Relaxed structures from a DFT study of Ge on Al's site next to Mg on Al's site in Al2O3 (R-3c)

They can include metastable forms, forms that only their symmetry keeps from distorting, and reference structures, such as a clean host or a free molecule. Many lattices were held, and may come from another functional. Learned potentials proposed many of the starting structures, and made any amorphous part.

A supercell with the defect (74 Al, 1 Ge, 1 Mg and 114 O atoms, charge -1, net moment 1 μB), relaxed in HSE06:
190
Lattice="4.7596 10.9917 -4.3321 7.1393 -9.6178 -4.3321 -11.8989 -1.374 -4.3321" pbc="T T T"
Al 0.013 -0.012 -11.07
Al 0.009 -2.744 -10.589
Al -2.387 1.379 -10.589
Al 2.389 1.378 -10.589
O -0.915 -4.13 -9.758
O -3.15 -2.978 -9.789
O 1.667 -2.863 -9.753
O -0.605 -1.24 -9.789
O 6.223 0 -9.75
O -3.384 0.095 -9.789
O -0.726 1.273 -9.759
O -3.114 2.874 -9.754
O -3.109 -5.431 -9.744
O 4.037 -1.258 -9.749
O 1.499 0.022 -9.745
O 4.041 1.266 -9.75
O 1.653 2.855 -9.746
O -0.925 4.119 -9.748
O -3.119 5.382 -9.748
Mg -2.38 -1.374 -8.994
Al -4.756 -5.503 -8.908
Al -0.003 -5.491 -8.906
Al 2.384 -1.368 -8.908
Al 7.142 -1.38 -8.904
Al -4.767 2.748 -8.908
Al -0.003 2.742 -8.906
Al 4.762 2.748 -8.903
Al -2.398 6.863 -8.905
Al -4.761 -8.252 -8.422
Al -2.389 -4.117 -8.438
Al 2.386 -4.12 -8.428
Al -4.75 0.004 -8.438
Al 0 -0.011 -8.438
Al 4.767 0.002 -8.422
Al 9.519 0 -8.423
Al -2.385 4.125 -8.428
Al 2.376 4.11 -8.426
Al -4.756 8.248 -8.429
O -3.834 -9.622 -7.585
O -6.413 -8.356 -7.585
O -1.653 -8.355 -7.581
O -4.036 -6.773 -7.577
O 0.725 -6.757 -7.579
O -6.224 -5.508 -7.588
O -1.459 -5.503 -7.582
O 3.303 -5.489 -7.578
O -4.046 -4.256 -7.585
O 0.745 -4.247 -7.581
O 5.491 -4.236 -7.584
O -1.59 -2.708 -7.566
O 7.86 -2.651 -7.61
O -6.429 -2.644 -7.581
O 3.123 -2.637 -7.589
O -3.93 -1.392 -7.568
O 0.949 -1.377 -7.585
O 5.683 -1.377 -7.585
O 10.443 -1.373 -7.585
O -6.415 -0.107 -7.582
O 3.124 -0.11 -7.576
O 7.868 -0.114 -7.585
O -1.619 -0.023 -7.568
O -4.042 1.509 -7.585
O 0.735 1.487 -7.582
O 5.49 1.49 -7.585
O 10.247 1.486 -7.585
O 3.302 2.745 -7.58
O -6.226 2.759 -7.577
O -1.455 2.768 -7.58
O 8.054 2.761 -7.61
O -4.038 4.022 -7.589
O 0.729 4.007 -7.579
O 5.481 4.016 -7.585
O -6.409 5.61 -7.585
O -1.658 5.604 -7.579
O 3.105 5.599 -7.579
O -3.837 6.873 -7.584
O 0.914 6.853 -7.555
O -6.395 8.132 -7.61
O -1.655 8.129 -7.576
O -4.022 9.732 -7.585
Al -7.143 -6.873 -6.74
Al -2.385 -6.87 -6.74
Al 2.376 -6.86 -6.735
Al -4.792 -2.773 -6.735
Al 0.039 -2.765 -6.735
Al 4.763 -2.75 -6.74
Al 9.504 -2.754 -6.738
Al -7.136 1.378 -6.74
Al -2.385 1.413 -6.735
Al 2.382 1.369 -6.74
Al 7.143 1.39 -6.738
Al -4.76 5.5 -6.74
Al -0.006 5.487 -6.735
Al 4.757 5.497 -6.736
Al -2.377 9.619 -6.737
Al 2.383 -9.61 -6.255
Al -4.766 -5.502 -6.257
Al -0.005 -5.5 -6.258
Al 4.763 -5.499 -6.259
Al -7.139 -1.369 -6.258
Ge -2.379 -1.376 -6.273
Al 2.388 -1.377 -6.257
Al 7.139 -1.384 -6.257
Al -9.52 2.737 -6.257
Al 0.005 2.745 -6.258
Al -4.761 2.756 -6.257
Al 4.751 2.753 -6.257
Al -2.379 6.873 -6.259
Al 2.371 6.868 -6.255
Al 7.136 6.868 -6.259
O 4.033 -9.731 -5.422
O 1.645 -8.13 -5.414
O 6.408 -8.138 -5.419
O -0.923 -6.875 -5.414
O 3.839 -6.864 -5.418
O -3.112 -5.632 -5.411
O 1.65 -5.614 -5.414
O 6.412 -5.616 -5.417
O -5.54 -4.038 -5.422
O -0.715 -4.024 -5.396
O 4.038 -4.019 -5.416
O -3.404 -2.902 -5.391
O 1.508 -2.78 -5.422
O 6.207 -2.761 -5.421
O -8.066 -2.745 -5.414
O -10.243 -1.482 -5.414
O -5.506 -1.492 -5.396
O -0.545 -1.499 -5.391
O 4.035 -1.488 -5.416
O -7.872 0.114 -5.414
O 1.673 0.12 -5.411
O 6.4 0.109 -5.426
O -3.191 0.278 -5.391
O -10.443 1.362 -5.417
O -5.701 1.388 -5.41
O -0.918 1.391 -5.396
O 3.84 1.377 -5.414
O -7.872 2.636 -5.414
O 1.655 2.638 -5.415
O -3.107 2.696 -5.422
O 6.37 2.66 -5.412
O -5.488 4.237 -5.416
O -0.723 4.235 -5.414
O 4.022 4.24 -5.417
O -3.298 5.505 -5.416
O 1.458 5.489 -5.414
O 6.21 5.498 -5.417
O -0.734 6.756 -5.418
O 4.027 6.762 -5.419
O 1.651 8.357 -5.421
O 6.415 8.351 -5.418
O 3.836 9.616 -5.422
Al 4.754 -8.244 -4.572
Al -2.374 -4.154 -4.563
Al 2.395 -4.135 -4.573
Al -9.519 -0.003 -4.571
Al -4.789 0.01 -4.563
Al 0.024 0.02 -4.563
Al 4.766 0 -4.574
Al -2.376 4.14 -4.573
Al 2.378 4.123 -4.571
Al 4.763 8.248 -4.572
Al 2.374 -6.87 -4.097
Al -4.771 -2.77 -4.085
Al 4.759 -2.755 -4.096
Al 0.024 -2.748 -4.085
Al -7.147 1.383 -4.093
Al -2.393 1.394 -4.085
Al 2.392 1.376 -4.093
Al 0.002 5.49 -4.097
Al 4.754 5.501 -4.09
O 3.106 -5.386 -3.252
O -1.652 -2.86 -3.263
O -4.03 -1.261 -3.263
O -1.457 -0.002 -3.263
O 0.92 4.112 -3.253
O 3.104 5.382 -3.253
O 0.927 -4.125 -3.244
O 3.114 -2.865 -3.246
O 0.747 -1.262 -3.223
O -6.222 0.006 -3.247
O 3.304 0.002 -3.247
O -4.041 1.277 -3.222
O 0.737 1.263 -3.247
O -1.651 2.864 -3.244
O 3.11 2.86 -3.248
Al -2.38 -1.374 -2.418
Al 2.39 -1.376 -2.403
Al 0 2.744 -2.404
Al 0.005 -0.007 -1.923
